crystal; system; method; remark; log10 of the uptake rate on Ru(0001) over that on hydroxylated Si3N4 at 150 °C; log10 of the uptake rate on Ru(0001) over that on hydroxylated Si3N4 at 250 °C; log10 of the uptake rate on Ru(0001) over that on hydroxylated Si3N4 at 350 °C
bare Ru(0001) versus β-Si3N4(0001) with 6.0 OH and 6.0 NH per nm²; "initial uptake of bis(ethylcyclopentadienyl)ruthenium after the inhibitor acetic acid (100 Pa; a full layer wherever it stays), precursor at 10 Pa"; transition-state theory on rev-vdW-DF2//r2SCAN+rVV10 (no better than guessing on published processes); "this method missed its lab check on sticking probabilities; first steps on ideal surfaces, not a film's selectivity; the slab has a lower form; this approach missed its lab check on selectivity; uptake on Ru(0001) is rough"; -21.3; -18.6; -16.6